Calculated properties

compound, case, theory, remark, result
H₃PO₄-facilitated splitting of the Si–N linkage of Si(OH)₃-NHSiH₃ (a molecular model of silicon nitride) by water in aqueous media, "3 further explicit waters, etchant at 1 mol/L, associative path", ωB97M-V/C-PCM//B3LYP-D4, this method missed its lab check, "G_rel of the reactant complex (RC) at 25 °C, with the infinitely separated reactants set to zero 24.0 kJ/mol; Gibbs free energy change at 25 °C from the separated reactants to transition state 1 (Si-O bond-forming step) 44.1 kJ/mol; ΔG of the first intermediate (adduct) vs. separated reactants at 25 °C 29.3 kJ/mol; ΔG of the second intermediate vs. separated reactants (adduct, 25 °C) 27.3 kJ/mol; Gibbs energy ΔG of the Si–N bond-breaking transition state TS3 at 25 °C referenced to infinitely separated reactants 32.9 kJ/mol; Gibbs free energy of the product complex relative to the separated reactants at 25 °C -13.6 kJ/mol"
hydrolysis of the Ge–N bond by liquid water in the Ge(OH)₃-NH₂ cluster model of an oxidized germanium nitride surface, "3 further explicit waters, in pure water, associative path", ωB97M-V/C-PCM//B3LYP-D4, this method missed its lab check, "G_rel of the reactant complex (RC) at 25 °C, with the infinitely separated reactants set to zero 10.3 kJ/mol; free energy of TS1 with respect to the isolated reactants at 25 °C (Ge–O formation with 2 H transfers) 42.9 kJ/mol; ΔG(INT) vs. separated reactants (adduct, 25 °C) -9.1 kJ/mol; ΔG of TS2 vs. separated reactants (Ge–N cleavage, 25 °C) 0.5 kJ/mol; Gibbs free energy of the product complex relative to the separated reactants at 25 °C -16.1 kJ/mol"
aqueous cleavage of the Si-O bond of SiF3-OSi(CH3)3 (a cluster model of a silylated oxide or low-k film) by H3PO4, "3 further explicit waters, etchant at 1 mol/L, associative path", ωB97M-V/SMD//B3LYP-D4, this method missed its lab check, "G_rel of the reactant complex (RC) at 25 °C, with the infinitely separated reactants set to zero 31.3 kJ/mol; Gibbs free energy change at 25 °C from the separated reactants to transition state 1 (Si-O bond-forming step) 34.2 kJ/mol; ΔG of the first intermediate (adduct) vs. separated reactants at 25 °C 24.1 kJ/mol; free energy of the second transition state (formation of the Si–O bond) relative to the isolated reactants at 25 °C 38.0 kJ/mol; ΔG of the second intermediate vs. separated reactants (adduct, 25 °C) 25.5 kJ/mol; ΔG(INT3, adduct) vs. separated reactants at 25 °C 23.0 kJ/mol"
aqueous cleavage of the Si-O bond of Si(OSi(OH)3)(OH)2-OSi(OH)3 (a cluster model of SiO2) by OH⁻, "3 further explicit waters, etchant at 1 mol/L, associative path", r2SCAN-D4/SMD//B3LYP-D4, this method missed its lab check, "G_rel of the reactant complex (RC) at 25 °C, with the infinitely separated reactants set to zero -51.5 kJ/mol; Gibbs free energy of the first transition state (Si-O bond formation and H transfer) relative to the separated reactants at 25 °C -4.2 kJ/mol; ΔG(INT) vs. separated reactants (adduct, 25 °C) -12.2 kJ/mol; ΔG of TS2 vs. separated reactants (Si–O cleavage, 25 °C) 6.4 kJ/mol; Gibbs free energy of the product complex relative to the separated reactants at 25 °C -36.5 kJ/mol"